gas-phase ion-pair formation e⁻ + SiF2(NHMe) → SiF2⁻ + NHMe⁺ (rearranged) + e⁻ | PBE0-D3(BJ)//ωB97X-D3(BJ) (remark: not checked against measurements) | thermochemical threshold at 0 K 8.00 eV
diamond cubic silicon [Fd-3m], divacancy (V2), charge +1, spin 1/2, about C2h symmetry, nucleus: Si with 4 Si at 2.36 Å, 5.88 Å from the atom with the most spin, mean of 2 alike | DD-PBE0 on HSE06 geometries (remark: the ground state is unsure; not the lowest state that a search found) | site spin magnetisation (Voronoi-cell integration) 0.008 electrons
O_i in a-In-Ga-O (In:Ga = 1:2), at a site where it rests at charge 0 as a peroxide ion, with O bonded to Ga at 1.83 Å, In at 2.26 Å, and O bonded to In at 2.14 Å, In at 2.45 Å | HSE06 (relaxed in HSE06) (remark: a learned potential made the glass; not checked against measurements, and a related check on crystals missed; one site in one model; includes a lasting rearrangement of the glass) | (1−/0) defect level below the bottom of the conduction band 0.89 eV | (2−/1−) defect level below the bottom of the conduction band 1.52 eV | (2−/0) defect level above the top of the valence band 1.64 eV | (1−/0) defect level above the top of the valence band 1.95 eV | (2−/1−) defect level above the top of the valence band 1.33 eV
structurally distorted (100)-oriented cubic TaN with a bare surface, Si atom (in C3H10NSi; bonded to N and 3 C) of reacted SiMe3(NHSiMe3) (split into C3H10NSi (on Ta) and C3H9Si (on Ta)), coverage 0.65 per nm² | PBEsol ΔSCF on r2SCAN+rVV10 geometries (remark: not checked against measurements; the thin slab distorts; the surface is metastable, as it has a lower form; the slab is probably too thin, so it may be 0.4 eV off; other products may be lower) | core-level Si 2p3/2 binding-energy shift (relative to Si bonded to N and 3 C in gaseous SiMe3(NHSiMe3), after adding the adsorbate-free surface's work function) -1.41 eV
initially bare Cu(110), after adsorbing 5.6 S per nm², reaction S(g) → S(surface), 0.72 nm² cell | r2SCAN+rVV10 (remark: this method missed its lab check) | average reaction energy from zero to this coverage -5.11 eV
ZrO2 with the tetragonal P42/nmc structure, clamped to the polar phase's (011) plane at +1% biaxial strain, in its own lowest orientation | r2SCAN+rVV10 (remark: this method missed its lab check; functionals disagree widely) | mean static k value at fixed strain 74.2 | strain-clamped static relative permittivity normal to the film, fourfold axis perpendicular to the film normal 60.7 | smallest principal static relative permittivity, strain-clamped 17.5 | intermediate principal static dielectric constant at constant strain 60.7 | highest principal component of the static clamped-strain permittivity 144.4
W–O bond cleavage in WO2(OH)-OWO2OH (a cluster model of WO3) by HBr in aqueous solution, 3 further explicit waters, etchant at 1 mol/L, its parts already together, a path on which the metal first binds the new group | B3LYP-D4/C-PCM (remark: this method missed its lab check; the metal has fewer neighbors than in many solids, so may react far more easily than its film; the metal may hold too few waters; ωB97M-V's barriers on metals are below measured ones; forms with a further bridge, which can be much lower, were left out) | free energy difference at 25 °C between the two points that fix the ωB97M-V barrier (upper minus lower) 59.1 kJ/mol
unsupported (001) nanosheet comprising 8 cationic layers of t-HfO2 (P42/nmc), indexed on a 3.6 × 3.6 × 5.2 Å cell, with 2 H2O taken up on each face per 25 Å² cell | PBEsol on r2SCAN+rVV10 geometries (remark: not checked against measurements) | E(parent bulk) − E(monoclinic P21/c bulk) 134.8 meV per cation